DFT results

| crystal | method | remark | interlayer mass-transport rate per path, exchange mechanism, downward, at 25 °C [s⁻¹] | interlayer mass-transport rate per path, exchange mechanism, downward, at 100 °C [s⁻¹] | interlayer mass-transport rate per path, exchange mechanism, downward, at 250 °C [s⁻¹] | interlayer mass-transport rate per path, exchange mechanism, downward, at 400 °C [s⁻¹] |
|---|---|---|---|---|---|---|
| single Sb adatom at a densely packed step edge of Ag(100) | transition-state theory on r2SCAN+rVV10 | this method missed its lab check on barriers; the prefactor is assumed, and may be tenfold off | 1300 | 96000 | 1.2e+07 | 1.9e+08 |